{"formula": "Ba2CuAuN", "sg": "P4/mmm", "xc": "r2SCAN+rVV10", "nitrogen 2p occupation number per atom": 4.7, "barycentre of the filled part of the N 2p band referenced to the Fermi energy [eV]": -2.96}
{"formula": "LaCuMgSe3", "sg": "P21/m", "xc": "r2SCAN shifted to the HSE06 gap", "zero-frequency electronic refractive index": 2.68, "high-frequency dielectric constant": 7.20, "RI at 589 nm": 2.96, "long-wavelength birefringence": 0.142, "birefringence at 589 nm": 0.167, "lowest photon energy with direct absorption coefficient α_dir ≥ 1 μm⁻¹ [eV]": 2.03}
{"formula": "Sr2Zn4SnSi3", "sg": "P-4m2", "xc": "r2SCAN meta-GGA", "Sr-4d N(EF) per eV per Sr atom": 0.093, "Zn-3d N(EF) per eV per Zn atom": 0.008, "Sn-5s N(EF) per eV per Sn atom": 0.038, "Sn-5p N(EF) per eV per Sn atom": 0.26, "Si-3p N(EF) per eV per Si atom": 0.24}
{"formula": "Na3Li2SbO5", "sg": "C2/m", "xc": "r2SCAN + spin-orbit coupling", "magnitude of the valence-band spin splitting [meV]": 0.00, "valence-band linear Rashba/Dresselhaus spin-splitting coefficient [eV Å]": 0.00, "spin splitting ΔCB [meV]": 0.00, "CB spin-splitting coefficient α [eV Å]": 0.00}
{"formula": "Rb3K2PuO6", "sg": "C2/m", "xc": "r2SCAN meta-GGA", "modulus of the Pu atomic spin moment with SO coupling [μB]": 1.11, "net spin magnetisation including spin-orbit coupling [μB per formula unit]": 0.96}
{"formula": "BaSr3Pt", "sg": "I4mm", "xc": "r2SCAN+rVV10", "ρλ product along the least favorable axis [×10⁻¹⁶ Ω m²]": 70.2}
{"formula": "Rb2Ca2UO6", "sg": "C2/m", "xc": "r2SCAN meta-GGA", "magnitude of the Ca quadrupole coupling constant [MHz]": 3.39, "highest zero-field quadrupole resonance frequency of the Ca nuclei [MHz]": 0.726, "electric field gradient Vzz at U [×10²¹ V/m²]": 44.1, "η of the EFG at U": 0.24}
{"formula": "V5W4Al", "sg": "P4/mmm", "xc": "r2SCAN meta-GGA", "V-3d N(EF) per eV per V atom": 0.70, "W-5d N(EF) per eV per W atom": 0.43, "Al-3p N(EF) per eV per Al atom": 0.11}
{"formula": "Mg2IrZn", "sg": "Cmcm", "xc": "r2SCAN meta-GGA", "ε1 at 633 nm": 1.5, "imaginary dielectric function ε2(633 nm)": 17}
{"formula": "Y2ScSbO7", "sg": "Imma", "xc": "r2SCAN meta-GGA", "volume [Å3/atom]": 12.6}
{"formula": "CaMg2MnS4", "sg": "I4/mmm", "xc": "r2SCAN meta-GGA", "magnetic moment per atom [μ_B/atom]": 0.00}
{"formula": "Cs2Sc2NpTe6", "sg": "C2/m", "xc": "r2SCAN+rVV10", "n-type DOS effective mass [m0]": 4.9, "300 K effective density of conduction-band states NC [cm⁻³]": 2.8e+20, "gap to the next-higher conduction band in the same spin channel [eV]": 0.01, "hole effective mass [m0]": 1.0, "valence band DOS mass [m0]": 2.2, "effective density of states in the valence band at 300 K [cm⁻³]": 8.1e+19}
{"formula": "α-tantalum hemicarbide", "sg": "P-3m1", "xc": "r2SCAN meta-GGA", "unscreened plasma frequency [eV]": 3.80, "rms Fermi velocity ⟨v_F²⟩^(1/2) [×10⁵ m/s]": 6.04, "product of electrical resistivity ρ and carrier mean free path λ [×10⁻¹⁶ Ω m²]": 22.4, "plasma frequency along the direction where it is lowest [eV]": 3.64, "max. plasma freq. [eV]": 4.09, "ρ × λ (best axis) [×10⁻¹⁶ Ω m²]": 19.6}
{"formula": "Cs3K3PbI8", "sg": "R-3m", "xc": "r2SCAN+rVV10", "volume [Å3/atom]": 51.3}
{"formula": "YPdIn", "sg": "Pnma", "xc": "r2SCAN meta-GGA", "volume [Å3/atom]": 21.9}
{"formula": "Ba3Pb2Cl10", "sg": "R-3m", "xc": "r2SCAN+rVV10", "nearest-neighbour bond length d(Pb–Cl) [Å]": 2.93, "nearest-neighbour bond length d(Ba–Cl) [Å]": 3.12}
{"formula": "Tl3Cd2MnCl9", "sg": "P-3m1", "xc": "r2SCAN+U+rVV10", "average manganese spin moment with its induced spin polarisation included [μB]": 5}
{"formula": "Ac3SnN", "sg": "Pm-3m", "xc": "r2SCAN+rVV10", "tin 5p occupation number per atom": 2.7, "barycentre of the filled part of the Sn 5p band referenced to the Fermi energy [eV]": -2.14, "nitrogen 2p occupation number per atom": 3.8, "barycentre of the filled part of the N 2p band referenced to the Fermi energy [eV]": -3.16}
{"formula": "Hf2MnRh", "sg": "P4/mmm", "xc": "r2SCAN meta-GGA", "electric field gradient Vzz at Hf [×10²¹ V/m²]": 2.53, "η of the EFG at Hf": 0.50, "magnitude of the Hf quadrupole coupling constant [MHz]": 206, "highest zero-field quadrupole resonance frequency of the Hf nuclei [MHz]": 43.0, "electric field gradient Vzz at Mn [×10²¹ V/m²]": -2.80, "η of the EFG at Mn": 0.00}
{"formula": "Al2HfO5", "sg": "Cmcm", "xc": "r2SCAN shifted to the HSE06 gap", "lowest photon energy with direct absorption coefficient α_dir ≥ 1 μm⁻¹ [eV]": 7.04, "calculated absorption edge offset above Eg [eV]": 0.22, "lowest photon energy with direct absorption coefficient α_dir ≥ 10 μm⁻¹ [eV]": 7.43, "589 nm absorption coefficient due to k-conserving transitions [per μm]": 0.00, "photovoltaic efficiency limit of a 0.5 μm film from direct optical transitions [%]": 0.0}
{"formula": "La4ZnAl3", "sg": "P4/mmm", "xc": "r2SCAN meta-GGA", "volume [Å3/atom]": 27.4}
{"formula": "Y6As2P3Te", "sg": "C2/m", "xc": "r2SCAN meta-GGA", "second-order elastic constant C11 [GPa]": 188, "second-order elastic constant C12 [GPa]": 29.5, "second-order elastic constant C13 [GPa]": 33.3, "second-order elastic constant C22 [GPa]": 158, "second-order elastic constant C23 [GPa]": 64.2, "second-order elastic constant C33 [GPa]": 153}
{"formula": "RbPt2Se3", "sg": "R-3m", "xc": "r2SCAN+rVV10", "electric field gradient Vzz at Rb [×10²¹ V/m²]": -4.06, "η of the EFG at Rb": 0.00, "magnitude of the Rb quadrupole coupling constant [MHz]": 13.1, "highest zero-field quadrupole resonance frequency of the Rb nuclei [MHz]": 6.55, "electric field gradient Vzz at Se [×10²¹ V/m²]": -11.2, "η of the EFG at Se": 0.38}
{"formula": "Mg2Rh5GeB2", "sg": "P4/mbm", "xc": "r2SCAN meta-GGA", "Rh-4d N(EF) per eV per Rh atom": 0.27, "Ge-4s N(EF) per eV per Ge atom": 0.004, "Ge-4p N(EF) per eV per Ge atom": 0.12, "B-2p N(EF) per eV per B atom": 0.083}